Calculated properties

monoclinic ZnCu₂SiSe₃S in Cm, monoclinic, at a temperature of 600 K by r2SCAN meta-GGA → median heat-carrier MFP 75 nm, median heat-carrier speed 2.5 km/s, median relaxation time τ of the heat carriers 25 ps
monoclinic ordered CaSe₀.₂₅S₀.₇₅ in P2/c, monoclinic, at a temperature of 300 K by r2SCAN meta-GGA → median heat-carrier MFP 54 nm, median heat-carrier speed 3.1 km/s, median relaxation time τ of the heat carriers 17 ps
CrZrSnO6 in P42nm, at 600 K by r2SCAN+U → median heat-carrier MFP 11 nm, median heat-carrier speed 3.5 km/s, median relaxation time τ of the heat carriers 2.6 ps
AgZnGaS3 in Cm, at 300 K by r2SCAN meta-GGA → median heat-carrier MFP 94 nm, median heat-carrier speed 2.2 km/s, median relaxation time τ of the heat carriers 39 ps
orthorhombic Mg₁₄CuCaO₁₆ in Pmmm, orthorhombic, at a temperature of 300 K by r2SCAN meta-GGA → median heat-carrier MFP 190 nm, median heat-carrier speed 5.7 km/s, median relaxation time τ of the heat carriers 35 ps
Sr3GaN3 in P63/m, at 600 K by r2SCAN meta-GGA → median heat-carrier MFP 22 nm, median heat-carrier speed 2.8 km/s, median relaxation time τ of the heat carriers 6.9 ps
monoclinic Pd₂BaS₄ in P2₁/m, monoclinic, at a temperature of 600 K by r2SCAN meta-GGA → median heat-carrier MFP 13 nm, median heat-carrier speed 2.0 km/s, median relaxation time τ of the heat carriers 6.2 ps
rhombohedral FeMg₂BiO₆ in R3, rhombohedral, at a temperature of 600 K by r2SCAN+U → median heat-carrier MFP 38 nm, median heat-carrier speed 3.5 km/s, median relaxation time τ of the heat carriers 8.4 ps
monoclinic VHfO₄ in P2/c, monoclinic, at a temperature of 600 K by r2SCAN+U → median heat-carrier MFP 15 nm, median heat-carrier speed 3.3 km/s, median relaxation time τ of the heat carriers 4.2 ps
rhombohedral IrY₆O₁₂ in R-3, rhombohedral, at a temperature of 300 K by r2SCAN meta-GGA → median heat-carrier MFP 46 nm, median heat-carrier speed 3.3 km/s, median relaxation time τ of the heat carriers 13 ps
monoclinic ordered MnSe₁.₅S₀.₅ in Pm, monoclinic, at a temperature of 600 K by r2SCAN+rVV10 → median heat-carrier MFP 24 nm, median heat-carrier speed 2.3 km/s, median relaxation time τ of the heat carriers 8.8 ps
monoclinic Sr₂GaTaO₆ (strontium gallium tantalate) in C2/m, monoclinic, at a temperature of 300 K by r2SCAN meta-GGA → median heat-carrier MFP 3.9 nm, median heat-carrier speed 2.9 km/s, median relaxation time τ of the heat carriers 1.8 ps
Mg2CoH5 in P4/nmm, at 300 K by r2SCAN meta-GGA → median heat-carrier MFP 26 nm, median heat-carrier speed 4.1 km/s, median relaxation time τ of the heat carriers 5.5 ps
huntite-type thulium aluminum borate, at a temperature of 600 K by r2SCAN meta-GGA → median heat-carrier MFP 7.0 nm, median heat-carrier speed 3.1 km/s, median relaxation time τ of the heat carriers 2.0 ps
chalcopyrite GaSb₀.₅As₀.₅, at a temperature of 300 K by r2SCAN+rVV10 → median heat-carrier MFP 190 nm, median heat-carrier speed 2.4 km/s, median relaxation time τ of the heat carriers 75 ps
tetragonal ordered SrTe₀.₈Se₀.₂ in I4/mmm, tetragonal, at a temperature of 600 K by r2SCAN+rVV10 → median heat-carrier MFP 14 nm, median heat-carrier speed 1.8 km/s, median relaxation time τ of the heat carriers 7.2 ps
Ba2NdAlO5 in P21, at 300 K by r2SCAN meta-GGA → median heat-carrier MFP 1.1 nm, median heat-carrier speed 1.7 km/s, median relaxation time τ of the heat carriers 1.1 ps
KErO2 in R-3m, at 300 K by r2SCAN meta-GGA → median heat-carrier MFP 34 nm, median heat-carrier speed 3.0 km/s, median relaxation time τ of the heat carriers 9.8 ps
triclinic Ca₂MgFeC₄O₁₂ in P-1, triclinic, at a temperature of 600 K by r2SCAN+U → median heat-carrier MFP 5.8 nm, median heat-carrier speed 3.6 km/s, median relaxation time τ of the heat carriers 1.4 ps
orthorhombic BeZn₂O₃ in Imm2, orthorhombic, at a temperature of 300 K by r2SCAN meta-GGA → median heat-carrier MFP 79 nm, median heat-carrier speed 3.4 km/s, median relaxation time τ of the heat carriers 20 ps
Mg2PdF8 in C2/m, at 300 K by r2SCAN meta-GGA → median heat-carrier MFP 27 nm, median heat-carrier speed 2.7 km/s, median relaxation time τ of the heat carriers 9.0 ps
trigonal ordered Mg₀.₂Zn₀.₈S in P3m1, trigonal, at a temperature of 600 K by r2SCAN meta-GGA → median heat-carrier MFP 110 nm, median heat-carrier speed 2.6 km/s, median relaxation time τ of the heat carriers 35 ps
Sr4MgFe2O6S2 in P-4m2, at 300 K by r2SCAN meta-GGA → median heat-carrier MFP 24 nm, median heat-carrier speed 2.7 km/s, median relaxation time τ of the heat carriers 8.4 ps
tetragonal MnCsP in P4/nmm, tetragonal, at a temperature of 600 K by r2SCAN+rVV10 → median heat-carrier MFP 16 nm, median heat-carrier speed 1.7 km/s, median relaxation time τ of the heat carriers 8.1 ps
rhombohedral NpPa₆N₁₂ in R-3, rhombohedral, at a temperature of 300 K by r2SCAN meta-GGA → median heat-carrier MFP 69 nm, median heat-carrier speed 2.9 km/s, median relaxation time τ of the heat carriers 25 ps
rhombohedral SnSc₂MgO₆ in R3, rhombohedral, at a temperature of 300 K by r2SCAN meta-GGA → median heat-carrier MFP 86 nm, median heat-carrier speed 4.0 km/s, median relaxation time τ of the heat carriers 16 ps
orthorhombic ordered Mg₀.₅Zn₀.₅F₂ in Pnc2, orthorhombic, at a temperature of 300 K by r2SCAN meta-GGA → median heat-carrier MFP 23 nm, median heat-carrier speed 3.0 km/s, median relaxation time τ of the heat carriers 6.7 ps
Y3CuGeSe7 in P63, at 300 K by r2SCAN meta-GGA → median heat-carrier MFP 26 nm, median heat-carrier speed 2.2 km/s, median relaxation time τ of the heat carriers 10 ps
RbSn4S8 in C2/m, at 300 K by r2SCAN+rVV10 → median heat-carrier MFP 16 nm, median heat-carrier speed 2.4 km/s, median relaxation time τ of the heat carriers 6.0 ps
trigonal InYTeO₆ in P-31c, trigonal, at a temperature of 600 K by r2SCAN meta-GGA → median heat-carrier MFP 27 nm, median heat-carrier speed 3.0 km/s, median relaxation time τ of the heat carriers 6.8 ps
tetragonal AlMg₂AgS₄ in I-42m, tetragonal, at a temperature of 600 K by r2SCAN meta-GGA → median heat-carrier MFP 6.2 nm, median heat-carrier speed 2.3 km/s, median relaxation time τ of the heat carriers 3.5 ps
orthorhombic AlBa₄SbO₈ in Cmmm, orthorhombic, at a temperature of 300 K by r2SCAN meta-GGA → median heat-carrier MFP 50 nm, median heat-carrier speed 2.6 km/s, median relaxation time τ of the heat carriers 13 ps